Simulation summary

MoF5* → MoF4* + F* over Si-terminated tetragonal MoSi2(112) in the presence of 6.5 CH3 per nm², in-plane cell area 1.24 nm²
functional: harmonic transition-state theory on RPBE//rev-vdW-DF2
remark: the layer has a lower arrangement that the search missed; the saddle has no imaginary mode on a rigid slab; the surface itself rearranges; the layer rearranges into a higher form than its reference, and a lower one may exist; may include a further rebuilding of the surface; may be too fast, as any rise to the separated fragments isn't counted
log10 of the reaction probability per collision from the gas (300 °C, if the layer doesn't block it): -20.6

surface reaction WOCl4(a) → WCl4(a) + O(a) on the Si termination of tetragonal WSi2(112) in the presence of 12.1 preadsorbed O atoms per nm², in-plane cell area 1.24 nm²
functional: harmonic transition-state theory on RPBE//rev-vdW-DF2
remark: the barrier may be far too high, as the path may not begin at the reactant's lowest pose; the surface itself rearranges; the layer rearranges into a higher form than its reference, and a lower one may exist; may include a further rebuilding of the surface; may be too fast, as any rise to the separated fragments isn't counted
log10 of the reaction probability per collision from the gas (300 °C, if the layer doesn't block it): -33.9

reaction Ru(Me-amd)2(CO)2* → Ru(Me-amd)2(CO)* + CO* on Al-terminated RuAl(100) precovered with 1.9 CH3CH(CH2)CH3 per nm², 1.61 nm² cell, Me-amd: N,N'-dimethylacetamidinate
functional: harmonic transition-state theory on RPBE//rev-vdW-DF2
remark: the saddle has no imaginary mode on a rigid slab; DFT didn't follow the whole path; may be too fast, as any rise to the separated fragments isn't counted
log10 of the reaction probability per collision from the gas (300 °C, if the layer doesn't block it): -20.3

SiH2I2* → SiHI2* + H* on Si-terminated C54-TiSi2(111) with preadsorbed N(CH3)2 at 3.7 nm⁻², in-plane cell area 1.36 nm²
functional: harmonic transition-state theory on RPBE//rev-vdW-DF2
log10 of the reaction probability per collision from the gas (300 °C, if the layer doesn't block it): -17.8